With PET-MAD-S 1.6 (machine-learned potential), we obtain for a neutral vacant C site (next to 1 Mo, 1 Nb and 4 Ti) in rhombohedral Ti6NbMoC4 in No. 160 (24-atom supercell, elemental reference states) a formation enthalpy of 2.96 eV. With r2SCAN meta-GGA, we obtain for a Ge-for-As substitution in tetragonal BaMn2PAs in No. 107 (1/5 substitution) (remark: doubtful: the cells may be in different spin or electronic states, so their differences needn't come from the stated change) a density of states N(E) averaged over approximately E_F ± 0.4 eV of 0.748 states/eV per atom. Calculations on a neutral O vacancy (next to 3 Ti) in TiNbO4 in Pmma (24-atom cell) with r2SCAN+D3(BJ)-ATM yield a density of states N(E) averaged over approximately E_F ± 0.4 eV of 0.321 states/eV per atom, an electron spin polarization in an energy window around E_F of 69.99 %, a net μ_spin per cell of 3.972 Bohr magnetons and a largest local spin magnetic moment μ_spin of 0.434 Bohr magnetons. With HSE06 hybrid DFT, we obtain for the (101) surface of Ca4La2As3O2 in I4/mmm (4.4 Å film) a density of states N(E) averaged over approximately E_F ± 0.2 eV of 0.504 states/eV per atom.